Computed values

With r2SCAN+rVV10, we obtain for the reaction Hf(NMe2)4 → C8H23HfN4* + H* (by C-H scission; Hf(NMe2)4 = tetrakis(dimethylamido)hafnium) at a full inhibitor layer of benzotriazole (bound by benzotriazole → C6H5N3*; 1.9 per nm²) on clean ruthenium (0001) surface (1.57 nm² cell) a Bader charge of the reacting Ru atom at the transition state of 0.07 e, a Bader charge of the reacting C atom at the transition state of 0.30 e and a Bader charge of the reacting H atom at the transition state of -0.08 e.

With r2SCAN+rVV10, we obtain for Gd,Ge-codoped m-Hf₀.₅Zr₀.₅O₂ (P21/c), 12.5% Gd and 6.25% Ge per cation site, compensating V_O on 3.12% of O sites (stress-free, one quasi-random Hf13Zr13Gd4Ge2O62 cell) (remark: not checked against measurements) an energy relative to the polar Pca21 phase of -5.1 meV per formula unit.

Calculations on Si₃H₈(a) + F(a) → SiH₃SiH₂SiH₂(a) + HF(a) on NbSi₂(10-12) (Si-terminated) with RPBE//rev-vdW-DF2 (remark: not checked against measurements) yield a reaction energy (each species adsorbed separately) of 0.42 eV.

Calculations on the gas-phase ligand exchange Ru(CH3)Cp(CO)2 + AlH3 → RuH(CH3)(CO)2 + AlH2Cp with transition-state theory with Eckart tunneling on r2SCAN-D4//ωB97X-D3(BJ) (remark: not checked against measurements; in ωB97M-V at 300 °C it's limited by the products' separation, so only an upper bound) yield a log10 of the rate constant in cm³ molecule⁻¹ s⁻¹ (100 °C, high-pressure limit) of -24.5, a log10 of the rate constant in cm³ molecule⁻¹ s⁻¹ (200 °C, high-pressure limit) of -20.6, a log10 of the rate constant in cm³ molecule⁻¹ s⁻¹ (300 °C, high-pressure limit) of -18.1 and a log10 of the rate constant in cm³ molecule⁻¹ s⁻¹ (400 °C, high-pressure limit) of -16.8.

Calculations on the electron-attachment-induced fragmentation of vapor-phase AuCl(N₂) into Au(N₂)⁻ and neutral Cl with B2GP-PLYP-D3(BJ)//ωB97X-D3(BJ) (remark: not checked against measurements) yield a thermochemical threshold energy at 0 K of 1.92 eV.

With HISS, we obtain for substitutional F at the O site in a-InGaZnO with In:Ga:Zn = 1:3:6 (at an O site originally bonded to In at 2.12 Å, Zn at 2.15 Å, In at 2.29 Å, In at 2.41 Å) (remark: a learned potential made the glass; not checked against measurements; one site in one model) a transition level below conduction band (+1/-1) of 0.02 eV.

With one-shot HSE06 on r2SCAN+rVV10 orbitals and geometries, we obtain for a free-standing (001) film of 6 cation layers cut from polar orthorhombic (Pca21) Hf0.5Zr0.5O2 (polar axis c, Hf and Zr in alternate planes, 1×2 cell, with 2 × (OH⁻ added on the positive face and H⁺ added on the negative face), doped with 2 Gd for Hf and 1 O vacancy per 53 Å² cell, dopants in the outermost cation layer at the polarization's negative face) (remark: not checked against measurements) a solution energy (taking up bixbyite Gd2O3 and giving off monoclinic HfO2) of -0.434 eV per Gd.

With r2SCAN + Boltzmann transport with a constant mean free path, we obtain for CaRhIn (Pnma) (r2SCAN structure, axes b < a < c) (remark: this method missed its lab check) an apparent carrier density from the size of the mean Hall coefficient at 295 K of 1.96 ×10²² cm⁻³ and a Hall mobility at 295 K per nm of mean free path of 2.10 cm²/(V s).